Simulation summary

## Ba3Sr2Ta2Nb2O15 (P3m1)
DFT (PBE) results
remark: doubtful: it includes the strain energy of another functional's geometry
ΔEf: -2.9 eV per atom

## Ti2NbTaAl8 (Cm)
DFT (r2SCAN) results
remark: doubtful: it includes the strain energy of another functional's geometry
ΔEf: -0.4 eV per atom

## CdFeO2 (cadmium iron oxide) (I4122)
DFT-LDA results
remark: doubtful: it includes the strain energy of another functional's geometry
ΔEf: -1.0 eV per atom

## ordered AlTa0.5Nb0.5O4 (Cm)
SevenNet-l3i5 (machine-learned potential) results
ΔEf: -2.6 eV per atom

## Bi3SbSn4O14 (R-3m)
SevenNet-0 (machine-learned potential) results
ΔEf: -1.5 eV per atom

## TiTaC2 (titanium tantalum carbide) (R-3m)
DFT (PBEsol) results
ΔEf: -0.9 eV per atom

## C14 CdCu2
PET-OMat-S (machine-learned potential) results
ΔEf: 0.0 eV per atom
measured: CdCu2 (MgZn2 type (C14), P63/mmc): formation enthalpy = -6.4 kJ/mol (298 K)

## ordered Si0.125Ge0.875 (R3)
LAK results
remark: doubtful: it includes the strain energy of another functional's geometry
ΔEf: 0.3 eV per atom

## ordered Sb2S1.5Te1.5 (Cm)
revPBE+D3 results
remark: doubtful: it includes the strain energy of another functional's geometry
ΔEf: -0.2 eV per atom

## calcium orthogermanate (Ca2GeO4) (P21/c)
PW91 results
remark: doubtful: it includes the strain energy of another functional's geometry
ΔEf: -2.6 eV per atom

## ZrSeS2 (Pm), two-dimensional (2D) nanosheet, 1-layer-thick film
r2SCAN+rVV10 results
remark: doubtful: it includes the strain energy of another functional's geometry
ΔEf: -1.4 eV per atom

## PtNiSi2 (platinum nickel silicide) (Pmc21)
rVV10 results
remark: doubtful: it includes the strain energy of another functional's geometry
ΔEf: -0.5 eV per atom

## cerium tritelluride (CeTe3) (Cmcm), two-dimensional (2D) nanosheet, 1-layer-thick film
rev-vdW-DF2 results
ΔEf: -0.9 eV per atom

## Td-tungsten telluride, two-dimensional (2D) nanosheet, 1-layer-thick film
PBE+D3(BJ) results
ΔEf: 0.0 eV per atom

## Sb3Al2GaP2As4 (Cm)
DFT (PBE) results
ΔEf: -0.1 eV per atom

## PbSnSe2 (R-3m)
MACE-MPA-0 (machine-learned potential) results
ΔEf: -0.5 eV per atom

## GaAlPN (I212121)
DFT (PBE) results
ΔEf: -0.6 eV per atom

## ordered Al0.75Ga0.25Se (I-42m)
DFT (PBEsol) results
ΔEf: -0.4 eV per atom

## InGaSbBi (R3m)
WC results
remark: doubtful: it includes the strain energy of another functional's geometry
ΔEf: 0.0 eV per atom

## CdGeI4 (Pm), two-dimensional (2D) nanosheet, 1-layer-thick film
DFT-LDA results
ΔEf: -0.8 eV per atom

## ordered Zr0.5Ti0.5Ni4As2 (Cmmm)
PET-OMat-S (machine-learned potential) results
ΔEf: -0.5 eV per atom

## InBGaAl2P5 (R3m)
r2SCAN+rVV10 results
remark: doubtful: it includes the strain energy of another functional's geometry
ΔEf: -0.3 eV per atom

## Fe2S3O12 (R-3)
DFT (PBE) results
remark: doubtful: it includes the strain energy of another functional's geometry
ΔEf: -1.2 eV per atom
measured: formation enthalpy = -2583 kJ/mol (298.15 K)

## PbSiGe2 (I-42d)
LAK results
ΔEf: 0.2 eV per atom